compound & space group & theory & result \\
\hline
double perovskite LiNd2IrO6 & - & DFT-r2SCAN & rms vibrational amplitude of lithium along a single axis at T = 0 K 0.088 angstrom; rms vibrational amplitude of neodymium along a single axis at T = 0 K 0.033 angstrom; rms vibrational amplitude of iridium along a single axis at T = 0 K 0.026 angstrom; rms vibrational amplitude of oxygen along a single axis at T = 0 K 0.056 angstrom \\
V2FeB2 & Immm & DFT-r2SCAN & Curie point Tc 351 K \\